* barium copper oxide BaCu₂O₂ [I4₁/amd]: DFT (r2SCAN) lattice thermal conductivity (κxx + κyy + κzz)/3 at 300 K 2.934 W/m-K, κL (⊥ c, 300 K) 3.271 W/m-K, κL,c(300 K) 2.261 W/m-K, isotropic average of the lattice thermal conductivity tensor at 300 K in the absence of isotopic disorder 2.950 W/m-K
* BeZnSeTe [Pmm2]: PET-MAD-S 1.6 (machine-learned potential) lattice thermal conductivity (κxx + κyy + κzz)/3 at 300 K 19.79 W/m-K, isotropic average of the lattice thermal conductivity tensor at 300 K in the absence of isotopic disorder 21.45 W/m-K
* ordered Si₀.₈₇₅Ge₀.₁₂₅ [P4̄3m]: PET-OMat-S (machine-learned potential) lattice thermal conductivity (κxx + κyy + κzz)/3 at 300 K 62.85 W/m-K, isotropic average of the lattice thermal conductivity tensor at 300 K in the absence of isotopic disorder 70.10 W/m-K
* TiGeO₄ [I4̄m2]: PET-OMAD-S (machine-learned potential) lattice thermal conductivity (κxx + κyy + κzz)/3 at 300 K 17.34 W/m-K, κL (⊥ c, 300 K) 19.48 W/m-K, κL,c(300 K) 13.06 W/m-K, isotropic average of the lattice thermal conductivity tensor at 300 K in the absence of isotopic disorder 17.60 W/m-K